Simulation summary

an adlayer of CH3O on Al-terminated NiAl(100), 1.0 nm² cell / r2SCAN+rVV10//rev-vdW-DF2 (remark: not checked against measurements) / integral formation energy per adsorbate at 1.0 nm⁻² coverage, vs. CH4(g), H2O(g) and H2(g) -0.84 eV / integral formation energy per adsorbate at 4.0 nm⁻² coverage, vs. CH4(g), H2O(g) and H2(g) -0.74 eV / integral formation energy per adsorbate at 6.0 nm⁻² coverage, vs. CH4(g), H2O(g) and H2(g) -0.71 eV / integral formation energy per adsorbate at 7.0 nm⁻² coverage, vs. CH4(g), H2O(g) and H2(g) -0.66 eV / integral formation energy per adsorbate at 8.0 nm⁻² coverage, vs. CH4(g), H2O(g) and H2(g) -0.60 eV / integral formation energy per adsorbate at 9.0 nm⁻² coverage, vs. CH4(g), H2O(g) and H2(g) -0.54 eV
gaseous VPhCl3, name: trichloro(phenyl)vanadium / ωB97M-V without VV10//ωB97X-D3(BJ) / μ 3.11 D